Within optB88-vdW//rev-vdW-DF2, the reaction CH2CH* + O* → CH2C* + OH* on Mo(110) (remark: not checked against measurements) is found to have a reaction energy (each species adsorbed separately) of 0.90 eV.
Within RPBE//rev-vdW-DF2, the reaction of adsorbed cyclo[CH(O)CH2CHCHCHCH2CH2CH] with adsorbed O to adsorbed cyclo[CH(O)CH2CHCHCHCHCH2CH] and OH on Cu(111) (remark: not checked against measurements) is found to have a reaction energy (each species adsorbed separately) of -0.37 eV.
the surface step CH2CHCH* + O* → CHCHCH* + OH* on the (0001) face of cobalt was studied in optB88-vdW//rev-vdW-DF2 (remark: not checked against measurements), where its reaction energy (each species adsorbed separately) equals 0.22 eV.
Within r2SCAN+rVV10, the reaction O-H* + MoCl5 → O-MoCl4* + HCl at a full inhibitor layer of bis(dimethylamino)dimethylsilane (bound by SiMe2(NMe2)2 + 2 H* → SiC4H13N* + C2H7N; 2.0 per nm²), less one molecule per cell, on W native oxide, modeled as a-WO3 with 4.1 OH/nm² (1.46 nm² periodic slab model) (remark: not checked against measurements; a product has no bond to the surface, and might desorb; a surface atom is drawn up, over an unknown barrier; one patch of a glass that a learned potential made) is found to have a reaction energy (from the separated reactants to the adsorbed products) of -1.63 eV and a reaction energy (from the separated reactants to the separated products) of -1.35 eV.